Relaxed structures from a DFT study of these cases:
- interstitial C in TiSi (Pnma)
- interstitial C next to a vacancy of Ti in TiSi (Pnma)
- C on Si's site in TiSi (Pnma)

They can include metastable forms and reference structures, such as a clean host or a free molecule. Learned potentials proposed many of the starting structures, and made any amorphous part.

A periodic cell (CSi96Ti95), relaxed in r2SCAN:
192
Lattice="0 -10.8938 9.9812 0 10.8938 9.9812 -13.0156 0 -9.9812" pbc="T T T"
Si -12.734 -2.728 -6.766
Ti -10.917 -0.917 -6.827
Si -12.711 0.908 -6.758
Si -9.422 0.908 -5.872
Ti -11.876 -2.725 -4.351
Ti -11.876 4.541 -4.351
Si -10.053 -0.916 -4.276
Ti -11.835 0.908 -4.342
Si -10.053 2.732 -4.276
Si -6.764 -0.96 -3.156
Ti -8.551 0.908 -3.222
Ti -8.626 -2.736 -3.137
Ti -10.917 -4.54 -1.85
Ti -10.908 -0.911 -1.857
Ti -10.908 2.727 -1.857
Ti -10.917 6.356 -1.85
Si -12.73 -6.358 -1.772
Si -12.735 -2.721 -1.775
Ti -4.397 -0.911 -1.845
Si -12.726 0.908 -1.774
Si -6.223 0.908 -1.778
Si -12.735 4.537 -1.775
Si -12.73 8.173 -1.772
Si -6.213 -2.753 -1.75
Si -9.457 0.908 -0.759
Si -9.504 -6.369 -0.699
Si -9.478 -2.724 -0.725
Si -2.967 0.908 -0.718
Si -9.478 4.54 -0.725
Ti -7.665 -4.556 -0.639
Ti -7.648 -0.916 -0.635
Ti -7.648 2.732 -0.635
Ti -11.868 -9.986 0.635
Ti -11.863 -6.365 0.638
Ti -11.876 -2.713 0.636
Ti -5.352 -2.714 0.646
Ti -11.868 0.908 0.636
Ti -5.359 0.908 0.643
Ti -11.876 4.528 0.636
Ti -5.352 4.529 0.646
Ti -11.863 8.18 0.638
Si -10.062 -4.53 0.719
Si -10.045 -0.899 0.712
Si -3.531 -0.906 0.725
Si -10.045 2.715 0.712
Si -3.531 2.721 0.725
Si -10.062 6.346 0.719
Si -9.946 -8.224 0.783
Si -6.784 -4.516 1.762
Si -6.791 -0.905 1.777
Si -0.281 -0.907 1.776
Ti -8.614 0.908 1.848
Si -6.791 2.72 1.777
Si -6.784 6.331 1.762
Ti -8.618 -6.305 1.859
Ti -8.619 -2.716 1.853
Ti -2.107 -2.723 1.858
Ti -2.1 0.908 1.858
Ti -8.619 4.532 1.853
Ti -8.618 8.121 1.859
Ti -10.924 -4.518 3.131
Ti -4.381 -4.518 3.132
Ti -10.91 -0.906 3.13
Ti -4.395 -0.904 3.137
Ti -10.91 2.721 3.13
Ti -4.395 2.72 3.137
Ti -10.924 6.334 3.131
Ti -4.381 6.333 3.132
Ti -10.917 -8.161 3.154
Si -12.734 -6.35 3.215
Si -6.183 -6.32 3.168
Si -12.741 -2.716 3.213
Si -6.22 -2.716 3.221
Si -12.738 0.908 3.22
Si -6.221 0.908 3.221
Si -12.741 4.532 3.213
Si -6.22 4.532 3.221
Si -6.183 8.135 3.168
Si -2.976 -6.36 4.267
Si -9.526 -6.311 4.263
Ti -7.654 -4.545 4.347
Ti -1.15 -4.545 4.348
Si -9.479 -2.716 4.27
Si -2.958 -2.717 4.272
Si -9.48 0.908 4.263
Si -2.962 0.908 4.271
Si -9.479 4.532 4.27
Si -2.958 4.533 4.272
Ti -7.654 6.361 4.347
Si -9.526 8.126 4.263
Ti -7.634 -7.984 4.396
Ti -7.656 -0.905 4.35
Ti -1.14 -0.905 4.351
Ti -7.656 2.721 4.35
Ti -1.14 2.721 4.351
Ti -7.634 9.799 4.396
C -7.59 -9.986 4.568
Ti -5.455 -9.986 5.602
Ti -5.367 -6.341 5.621
Ti -11.88 -2.715 5.627
Ti -5.358 -2.722 5.629
Ti -11.879 0.908 5.628
Ti -5.358 0.908 5.632
Ti -11.88 4.53 5.627
Ti -5.358 4.537 5.629
Ti -5.367 8.156 5.621
Si -3.565 -8.178 5.715
Si -10.061 -4.52 5.723
Si -3.536 -4.536 5.709
Si -10.054 -0.904 5.713
Si -3.536 -0.906 5.712
Si -10.054 2.72 5.713
Si -3.536 2.722 5.712
Si -10.061 6.336 5.723
Si -3.536 6.351 5.709
Si -6.764 -8.118 6.826
Ti -2.115 -6.36 6.844
Ti -8.626 -6.342 6.844
Si -6.797 -4.528 6.763
Si -0.291 -4.543 6.766
Ti -2.109 -2.721 6.848
Si -6.793 -0.904 6.76
Si -0.284 -0.903 6.763
Ti -8.623 0.908 6.842
Si -6.793 2.719 6.76
Si -0.284 2.718 6.763
Ti -2.109 4.537 6.848
Si -6.797 6.344 6.763
Si -0.291 6.359 6.766
Ti -2.115 8.176 6.844
Ti -8.623 -2.713 6.858
Ti -2.11 0.908 6.851
Ti -8.623 4.528 6.858
Ti -4.397 -8.167 8.136
Ti -4.391 -4.53 8.124
Ti -10.91 -0.897 8.13
Ti -4.402 -0.904 8.124
Ti -10.91 2.713 8.13
Ti -4.402 2.72 8.124
Ti -4.391 6.346 8.124
Si -6.213 -6.325 8.231
Si -6.219 -2.722 8.205
Si -12.725 0.908 8.212
Si -6.23 0.908 8.22
Si -6.219 4.538 8.205
Ti -1.14 -8.175 9.345
Si -2.964 -6.355 9.261
Ti -7.665 -4.522 9.342
Ti -1.148 -4.538 9.338
Si -9.504 -2.709 9.282
Si -2.97 -2.717 9.263
Ti -7.652 -0.934 9.313
Ti -1.152 -0.901 9.341
Si -9.443 0.908 9.275
Si -2.98 0.908 9.266
Ti -7.652 2.749 9.313
Ti -1.152 2.717 9.341
Si -2.97 4.533 9.263
Ti -1.148 6.354 9.338
Si -2.964 8.17 9.261
Ti -1.14 9.991 9.345
Ti -5.365 -2.721 10.621
Ti -5.402 0.908 10.638
Ti -5.365 4.536 10.621
Si -3.538 -4.536 10.7
Si -3.561 -0.902 10.709
Si -3.561 2.717 10.709
Si -3.538 6.352 10.7
Si -9.946 -0.854 10.764
Si -0.289 -4.537 11.748
Si -0.289 6.353 11.748
Si -0.281 -8.171 11.757
Ti -2.107 -6.355 11.839
Ti -2.114 -2.716 11.837
Si -6.901 -0.907 11.762
Si -0.294 -0.901 11.754
Ti -2.129 0.908 11.844
Si -6.901 2.722 11.762
Si -0.294 2.716 11.754
Ti -2.114 4.532 11.837
Ti -4.411 -0.897 13.124
Ti -4.411 2.712 13.124
Si -6.282 0.908 13.166
Si -2.976 -2.719 14.249
Ti -1.15 -4.533 14.329
Ti -1.154 -0.908 14.336
Si -2.969 0.908 14.258
Ti -1.154 2.723 14.336
Si -3.565 -0.9 15.697
Si -0.29 -0.904 16.749
Si -0.29 2.72 16.749
Ti -2.118 0.908 16.834

A periodic cell (CSi96Ti95), relaxed in r2SCAN:
192
Lattice="0 -10.8938 9.9812 0 10.8938 9.9812 -13.0156 0 -9.9812" pbc="T T T"
C -10.904 0.908 -6.999
Si -12.79 -2.783 -6.762
Ti -10.941 -1.085 -6.845
Si -12.792 0.908 -6.728
Si -9.402 0.908 -5.872
Ti -11.864 -2.739 -4.357
Ti -11.854 0.908 -4.377
Ti -11.864 4.554 -4.357
Si -10.039 -0.91 -4.294
Si -10.039 2.726 -4.294
Si -6.8 -0.903 -3.212
Ti -8.618 -2.723 -3.134
Ti -8.644 0.908 -3.146
Ti -10.91 -4.532 -1.854
Ti -10.904 -0.907 -1.865
Ti -4.401 -0.905 -1.851
Ti -10.904 2.723 -1.865
Ti -10.91 6.348 -1.854
Si -12.724 -6.354 -1.768
Si -12.731 -2.72 -1.78
Si -6.222 -2.723 -1.773
Si -12.728 0.908 -1.779
Si -6.226 0.908 -1.774
Si -12.731 4.536 -1.78
Si -12.724 8.17 -1.768
Si -9.491 -6.348 -0.715
Si -9.475 -2.719 -0.723
Si -9.474 0.908 -0.727
Si -2.963 0.908 -0.72
Si -9.475 4.535 -0.723
Ti -7.653 -4.542 -0.636
Ti -7.653 -0.908 -0.64
Ti -7.653 2.723 -0.64
Ti -11.867 -6.346 0.641
Ti -11.873 -2.712 0.635
Ti -5.358 -2.717 0.637
Ti -11.87 0.908 0.637
Ti -5.359 0.908 0.638
Ti -11.873 4.527 0.635
Ti -5.358 4.533 0.637
Ti -11.867 8.162 0.641
Ti -11.811 -9.986 0.747
Si -10.054 -4.524 0.721
Si -10.046 -0.904 0.72
Si -3.535 -0.907 0.721
Si -10.046 2.72 0.72
Si -3.535 2.722 0.721
Si -10.054 6.34 0.721
Si -9.932 -8.171 0.756
Si -6.775 -4.527 1.773
Si -6.789 -0.904 1.773
Si -0.304 -0.947 1.771
Ti -2.084 0.908 1.848
Si -6.789 2.72 1.773
Si -6.775 6.343 1.773
Ti -8.604 -6.304 1.858
Ti -8.611 -2.718 1.855
Ti -2.123 -2.738 1.857
Ti -8.614 0.908 1.855
Ti -8.611 4.534 1.855
Ti -8.604 8.119 1.858
Ti -10.941 -7.994 3.136
Ti -10.913 -4.533 3.138
Ti -4.398 -4.545 3.137
Ti -10.904 -0.905 3.136
Ti -4.392 -0.906 3.135
Ti -10.904 2.72 3.136
Ti -4.392 2.722 3.135
Ti -10.913 6.349 3.138
Ti -4.398 6.361 3.137
Si -6.222 -6.368 3.187
Si -12.79 -6.296 3.219
Si -12.733 -2.713 3.217
Si -6.21 -2.716 3.215
Si -12.729 0.908 3.225
Si -6.215 0.908 3.218
Si -12.733 4.529 3.217
Si -6.21 4.532 3.215
Si -6.222 8.184 3.187
Si -2.98 -6.371 4.268
Si -9.437 -6.308 4.285
Si -9.47 -2.716 4.272
Si -2.975 -2.735 4.272
Si -9.472 0.908 4.273
Si -2.955 0.908 4.262
Si -9.47 4.531 4.272
Si -2.975 4.551 4.272
Si -9.437 8.123 4.285
Ti -7.644 -8.148 4.37
Ti -1.163 -4.57 4.357
Ti -7.632 -4.525 4.35
Ti -7.647 -0.905 4.352
Ti -1.149 -0.929 4.35
Ti -7.647 2.72 4.352
Ti -1.149 2.745 4.35
Ti -7.632 6.34 4.35
Ti -7.644 9.964 4.37
Ti -5.376 -9.986 5.618
Ti -5.374 -6.365 5.621
Ti -11.87 -2.714 5.633
Ti -5.359 -2.726 5.629
Ti -11.866 0.908 5.642
Ti -5.356 0.908 5.629
Ti -11.87 4.53 5.633
Ti -5.359 4.542 5.629
Ti -5.374 8.181 5.621
Si -3.545 -8.178 5.718
Si -10.042 -4.523 5.723
Si -3.546 -4.55 5.715
Si -10.044 -0.905 5.719
Si -3.536 -0.909 5.709
Si -10.044 2.721 5.719
Si -3.536 2.725 5.709
Si -10.042 6.338 5.723
Si -3.546 6.365 5.715
Si -6.8 -8.175 6.769
Ti -8.618 -6.355 6.847
Ti -2.107 -6.365 6.848
Si -6.792 -4.539 6.766
Si -0.287 -4.545 6.764
Ti -2.11 -2.728 6.844
Si -6.788 -0.904 6.762
Si -0.276 -0.906 6.754
Ti -2.107 0.908 6.845
Si -6.788 2.72 6.762
Si -0.276 2.722 6.754
Ti -2.11 4.543 6.844
Si -6.792 6.354 6.766
Si -0.287 6.361 6.764
Ti -2.107 8.181 6.848
Ti -8.613 -2.715 6.855
Ti -8.623 0.908 6.861
Ti -8.613 4.531 6.855
Ti -4.401 -8.173 8.13
Ti -4.4 -4.54 8.127
Ti -10.9 -0.902 8.139
Ti -4.399 -0.904 8.123
Ti -10.9 2.717 8.139
Ti -4.399 2.72 8.123
Ti -4.4 6.356 8.127
Si -6.222 -6.355 8.208
Si -6.215 -2.727 8.207
Si -6.223 0.908 8.218
Si -6.215 4.542 8.207
Si -12.704 0.908 8.259
Ti -1.145 -8.167 9.345
Si -2.969 -6.353 9.26
Ti -7.653 -4.536 9.345
Ti -1.152 -4.532 9.332
Si -9.491 -2.73 9.267
Si -2.973 -2.718 9.259
Ti -7.644 -0.936 9.314
Ti -1.146 -0.904 9.337
Si -9.441 0.908 9.319
Si -2.972 0.908 9.26
Ti -1.146 2.72 9.337
Ti -7.644 2.752 9.314
Si -2.973 4.533 9.259
Ti -1.152 6.348 9.332
Si -2.969 8.168 9.26
Ti -1.145 9.983 9.345
Ti -5.369 -2.711 10.629
Ti -5.368 0.908 10.629
Ti -5.369 4.527 10.629
Si -3.548 -4.529 10.7
Si -9.932 -0.908 10.737
Si -3.552 -0.902 10.705
Si -3.552 2.718 10.705
Si -3.548 6.345 10.7
Si -0.3 -4.515 11.738
Si -0.3 6.331 11.738
Si -0.304 -8.132 11.752
Ti -2.123 -6.34 11.838
Ti -2.117 -2.709 11.839
Si -6.909 -0.863 11.765
Si -0.289 -0.9 11.756
Ti -2.117 0.908 11.839
Si -6.909 2.678 11.765
Si -0.289 2.716 11.756
Ti -2.117 4.525 11.839
Ti -4.402 -0.893 13.116
Ti -4.402 2.709 13.116
Si -6.271 0.908 13.191
Si -2.98 -2.707 14.25
Ti -1.163 -4.508 14.338
Ti -1.143 -0.905 14.342
Si -2.964 0.908 14.252
Ti -1.143 2.72 14.342
Si -3.545 -0.9 15.699
Si -0.276 -0.898 16.762
Ti -2.101 0.908 16.838
Si -0.276 2.714 16.762
